Calculated properties

Within r2SCAN+SOC, monoclinic lanthanum copper magnesium selenide (LaCuMgSe3) (P2_1/m) (remark: The undoped crystal's own electrons and holes change the coefficient by 10 μV/K or more up to 10¹⁸ per cm³ at 900 K, and the second set's often at heavier doping and lower temperature too. Those values hang on the gap, and on giving electrons and holes the same relaxation time. r2SCAN usually makes a gap too narrow. HSE06 gives these bands a gap of 1.49 eV) is found to have a undoped conductivity over relaxation time (600 K) of 0.00044 ×10¹⁸ per Ω m s and a undoped conductivity over relaxation time (900 K) of 0.018 ×10¹⁸ per Ω m s.
Within r2SCAN+rVV10, monoclinic Ag2MnP2S6 (C2/c) is found to have a rms displacement along one axis at 298 K (Ag) of 0.212 Å, a rms displacement along one axis at 298 K (Mn) of 0.120 Å, a rms displacement along one axis at 298 K (P) of 0.097 Å and a rms displacement along one axis at 298 K (S) of 0.112 Å.
orthorhombic lead(II,IV) oxide (Pbam) was studied in r²SCAN, where its mean phonon frequency (Pb) equals 98 cm-1 and its mean phonon frequency (O) equals 349 cm-1.
NaBaBO3 (C2/m) was studied in r²SCAN, where its isochoric specific heat at 298 K equals 0.496 J/(g K).
Within r2SCAN+U, rhombohedral Mn6SbO12 (R-3) (at 300 K) is found to have a cubic forces at classical thermal displacements percent of harmonic of 16, a four phonon percent of heat carrying phonons scattering of 2 and a tunnelling percent of conductivity of 28.
hexagonal Cs2SnGe3O9 (P6_3/m) was studied in r²SCAN, where its mean on site force constant (Cs) equals 42 N/m, its mean on site force constant (Sn) equals 427 N/m, its mean on site force constant (Ge) equals 586 N/m and its mean on site force constant (O) equals 263 N/m.
Within r²SCAN, trigonal KPtIO6 (P312) (at 600 K) is found to have a lattice thermal conductivity of 3.8 W/(m K), an isotopically pure lattice thermal conductivity of 3.8 W/(m K), a lattice thermal conductivity in 100 nm grains of 3.0 W/(m K), a lattice thermal diffusivity of 1.6 mm²/s, an isochoric heat capacity of 2.44 MJ/(m³ K) and a heat capacity weighted anharmonic linewidth percent of frequency of 2.6.
cubic lithium indium rhodium oxide (LiInRh4O8) (F-43m) (at 300 K) was studied in r²SCAN, where its cubic forces at classical thermal displacements percent of harmonic equals 15, its four phonon percent of heat carrying phonons scattering equals 4 and its tunnelling percent of conductivity equals 1.
Within r²SCAN, orthorhombic strontium aluminate (Ama2) (remark: has imaginary modes; without LO-TO splitting) is found to have a top optical phonon of 932 cm-1.
Within r²SCAN, Li3GdSb2 (P-3m1) is found to have a rms displacement along one axis at 298 K (Li) of 0.143 Å, a rms displacement along one axis at 298 K (Gd) of 0.090 Å and a rms displacement along one axis at 298 K (Sb) of 0.090 Å.
Within r2SCAN+U, MnGa2MoO6 (C2/c) (at 300 K) is found to have a lattice thermal conductivity (a) of 9.0 W/(m K), a lattice thermal conductivity (b) of 9.6 W/(m K) and a lattice thermal conductivity (c) of 13 W/(m K).
Within r2SCAN+rVV10, RbKNa2S2 (P4mm) is found to have a vibrational free energy (50 K) of 27 meV/atom, a vibrational free energy (100 K) of 22 meV/atom, a vibrational free energy (200 K) of 0.0 meV/atom, a vibrational free energy (298 K) of -33 meV/atom, a vibrational free energy (600 K) of -177 meV/atom and a vibrational free energy (1000 K) of -429 meV/atom.
Free carriers (electrons) in tetragonal Ag5(PO4)Te (P4/nmm) was studied in r2SCAN+SOC (remark: The undoped crystal's own electrons and holes change the coefficient by 10 μV/K or more up to 10¹⁸ per cm³ at 900 K, and the second set's often at heavier doping and lower temperature too. Those values hang on the gap, and on giving electrons and holes the same relaxation time. r2SCAN usually makes a gap too narrow. HSE06 gives these bands a gap of 1.37 eV), where its highest power factor over relaxation time (300 K) equals 2.1 ×10¹⁰ W/(m K² s), its highest power factor over relaxation time (600 K) equals 6.0 ×10¹⁰ W/(m K² s) and its highest power factor over relaxation time (900 K) equals 11 ×10¹⁰ W/(m K² s).
Within r2SCAN+SOC, 1T-tin(IV) selenide (remark: The undoped crystal's own electrons and holes change the coefficient by 10 μV/K or more up to 10¹⁸ per cm³ at 600 K and up to 10¹⁹ at 900 K, and the second set's often at heavier doping and lower temperature too. Those values, of which some even have their sign reversed, hang on the gap, and on giving electrons and holes the same relaxation time. r2SCAN usually makes a gap too narrow. HSE06 gives these bands a gap of 1.21 eV) is found to have a undoped conductivity over relaxation time (600 K) of 0.0055 ×10¹⁸ per Ω m s and a undoped conductivity over relaxation time (900 K) of 0.16 ×10¹⁸ per Ω m s.
tetragonal silver bismuth copper fluoride (AgBiCu2F8) (I422) was studied in r²SCAN, where its net moment equals 0.00 μB/atom.
Within HSE06+SOC, hole carriers in monoclinic mercury tin sulfide (HgSnS) (P2_1/m) is found to have a Seebeck coefficient at 300 K (doping 1e+18 per cm³) of 48 μV/K, a Seebeck coefficient at 300 K (doping 1e+19 per cm³) of 50 μV/K, a Seebeck coefficient at 300 K (doping 1e+20 per cm³) of 58 μV/K and a Seebeck coefficient at 300 K (doping 1e+21 per cm³) of 13 μV/K.
Within r2SCAN+SOC, orthorhombic Si2Te (Cmcm) (remark: The undoped crystal's own electrons and holes change the coefficient by 10 μV/K or more up to 10²⁰ per cm³ at 300 K, up to 10²⁰ at 600 K and up to 10²⁰ at 900 K, and the second set's often at heavier doping and lower temperature too. Those values, of which some even have their sign reversed, hang on the overlap, and on giving electrons and holes the same relaxation time. r2SCAN can close a real gap. HSE06 gives these bands a gap of 0.05 eV) is found to have a undoped conductivity over relaxation time (a, 300 K) of 30 ×10¹⁸ per Ω m s, a undoped conductivity over relaxation time (a, 600 K) of 39 ×10¹⁸ per Ω m s, a undoped conductivity over relaxation time (a, 900 K) of 50 ×10¹⁸ per Ω m s, a undoped conductivity over relaxation time (b, 300 K) of 6.8 ×10¹⁸ per Ω m s, a undoped conductivity over relaxation time (b, 600 K) of 8.3 ×10¹⁸ per Ω m s and a undoped conductivity over relaxation time (b, 900 K) of 11 ×10¹⁸ per Ω m s.
monoclinic ordered Ba0.2Ca0.8Se (C2/m) (at 600 K) was studied in r2SCAN+rVV10, where its frequency below which heat is carried (50%) equals 51 cm-1 and its frequency below which heat is carried (90%) equals 117 cm-1.
Within r2SCAN+rVV10, orthorhombic Mg2CdTeSe2 (Cmc2_1) is found to have a highest mode slope of 9.3 cm-1/GPa, a highest mode Gruneisen parameter of 1.49, a least Gruneisen parameter of modes from 50 cm-1 of -1.1 and a bulk modulus of 47 GPa.
BaTiIrO6 (P312) was studied in r²SCAN, where its mean on site force constant (Ba) equals 77 N/m, its mean on site force constant (Ti) equals 260 N/m, its mean on site force constant (Ir) equals 714 N/m and its mean on site force constant (O) equals 206 N/m.
Hole carriers in monoclinic Zn2MoO4(TeO3) (P2_1) was studied in r2SCAN+SOC (remark: The holes are so heavy that they may hop rather than move in bands, which the calculation assumes), where its Seebeck coefficient at 600 K (doping 1e+18 per cm³) equals 823 μV/K, its Seebeck coefficient at 600 K (doping 1e+19 per cm³) equals 625 μV/K, its Seebeck coefficient at 600 K (doping 1e+20 per cm³) equals 427 μV/K and its Seebeck coefficient at 600 K (doping 1e+21 per cm³) equals 228 μV/K.
Holes in LiBeSb (P63mc) was studied in HSE06+SOC, where its Seebeck coefficient at 600 K (doping 1e+18 per cm³) equals 476 μV/K, its Seebeck coefficient at 600 K (doping 1e+19 per cm³) equals 285 μV/K and its Seebeck coefficient at 600 K (doping 1e+20 per cm³) equals 125 μV/K.
Within r2SCAN and r2SCAN+rVV10, monoclinic KLaSiSe4 (P2_1) is found to have an electronic permittivity of 5.05, an ionic permittivity of 5.51, a refractive index of 2.25, a birefringence of 0.289, a reflectance below the gap of 0.148 and an electronic polarisability of 27.6 Å³ per formula unit.
tetragonal potassium platinum hydride (K3PtH5) (P4/mbm) was studied in r²SCAN, where its electron Frohlich coupling equals 5.18, its electron polaron binding equals 186 meV, its hole Frohlich coupling equals 6.49 and its mean longitudinal polar phonon equals 33 meV.
Within HSE06+SOC, hole carriers in tetragonal zinc indium tin antimonide (ZnIn2SnSb4) (I-42m) is found to have a highest power factor over relaxation time (with a coefficient of at least 100 microvolt per K, 900 K) of 25 ×10¹⁰ W/(m K² s).
Within r²SCAN, β-silicon triboride is found to have a band edge's slope at 300 K (valence edge at a fixed lattice) of 0.16 meV/K, a band edge's zero point shift (valence edge at a fixed lattice) of 154 meV and a band edge's shift at 300 K (valence edge at a fixed lattice) of 173 meV.
Within r²SCAN, TiRuIrAl (F-43m) is found to have a mean longitudinal polar phonon of 41 meV.
Within r2SCAN+U, triclinic CaCoP2O7 (P-1) (at 300 K) is found to have a frequency below which heat is carried in 100 nm grains (50%) of 94 cm-1 and a frequency below which heat is carried in 100 nm grains (90%) of 310 cm-1.
Ti2Ni2GaSb (I-42d) (at 600 K) was studied in r²SCAN, where its lattice thermal conductivity (a) equals 6.6 W/(m K), its lattice thermal conductivity (b) equals 6.6 W/(m K) and its lattice thermal conductivity (c) equals 6.1 W/(m K).
Within r²SCAN, hexagonal cesium rhodium fluoride (Cs3Rh2F9) (P6_3/mmc) is found to have a rms displacement along one axis at 298 K (Cs) of 0.166 Å, a rms displacement along one axis at 298 K (Rh) of 0.136 Å and a rms displacement along one axis at 298 K (F) of 0.166 Å.
Free carriers (electrons) in Dion–Jacobson phase CsSr2Nb3O10 was studied in HSE06+SOC, where its highest power factor over relaxation time (300 K) equals 3.8 ×10¹⁰ W/(m K² s), its highest power factor over relaxation time (600 K) equals 7.5 ×10¹⁰ W/(m K² s) and its highest power factor over relaxation time (900 K) equals 11 ×10¹⁰ W/(m K² s).
tetragonal titanium copper antimonide (Ti2CuSb3) (P-4m2) was studied in r²SCAN, where its calculated band gap equals 0.00 eV.